Computed values

Within r²SCAN, LiAlSe2 [Pmm2] is found to have a median energy of the optical transitions of 6.894 eV and an energy relative to the I-42d order of 24.01 meV/atom.

Within optB88-vdW, Y2O2Te [I4/mmm] (-1% biaxial strain in the (110) plane) is found to have a hole mass (harmonic mean over directions) of 0.439 m_e, an energy relative to the unstrained cell of 2.095 meV/atom and a mean in-plane stress, positive in tension of -1.767 GPa.

Within r²SCAN, ZnAl$_{4}$As$_{4}$S [R3m] is found to have a volume of 22.3 Å³ per atom.

Mg5SSeTe3 [R3m] (under uniaxial strain of -2.4% in the [1-100] direction) was studied in MACE-MPA-0+D3(BJ) (machine-learned potential), where its energy relative to the unstrained cell equals 2.163 meV/atom and its uniaxial stress, positive in tension equals -0.933 GPa.

MgBeSe$_{2}$ [I$\bar{4}$2d] was studied in HSE06, where its calculated smallest direct gap equals 3.684 eV.

Mn$_{2}$CoGe [P4/mmm] (ε$_{biax}$ = +3% in the (001) plane) was studied in rVV10, where its density of states within about 0.2 eV of the Fermi level equals 0.875 states/eV per atom, its mean Fermi velocity equals 2.015 10⁵ m/s, its spin polarisation near the Fermi level equals -23.28 %, its largest spin moment on one atom equals 2.295 μB, its magnetocrystalline anisotropy (positive for an easy axis) equals 0.072 meV/atom and its magnetocrystalline anisotropy per volume (positive for an easy axis) equals 0.919 MJ/m³.

Within r²SCAN, V4ZnAlC2 [P-6m2] (+1% uniaxial strain along [1-100]) is found to have a lattice constant a of 2.918 Å, a lattice constant c of 13.00 Å, a density of 5.578 g/cm³, a mean distance to the nearest neighbour of 2.182 Å, a shortest distance from Al to its first shell of neighbours of 2.737 Å and a longest distance from Al to its first shell of neighbours of 2.918 Å.

KTaO$_{2}$ [P6$_{3}$/mmc] was studied in r²SCAN, where its calculated smallest direct gap equals 1.508 eV.

Within PET-OMat-S (machine-learned potential), Pt$_{4}$NiCuGa$_{2}$ [P4/mmm] is found to have a lowest optical phonon at the zone centre (negative if imaginary) of -32.78 cm⁻¹.

Within r²SCAN, MnCo$_{3}$Ga$_{2}$ [P$\bar{3}$m1] ([1$\bar{1}$00] axis strained by +2.4%, remaining dimensions unchanged) (remark: doubtful) is found to have a spin polarisation near the Fermi level of 16.09 %.

Cu$_{2}$PbS$_{2}$Te [Imm2] was studied in mBEEF (remark: doubtful: it includes the strain energy of another functional's geometry), where its energy of formation equals -0.17 eV per atom.

CaZn2O3 [P3m1] (at 6 GPa) was studied in PBEsol, where its change in volume equals -4.695 %.